[DFT (r2SCAN)] chromium dinitride (CrN2) (space group P63/mmc, No. 194) (remark: without LO-TO splitting): highest optical phonon frequency at Γ = 1201 cm^-1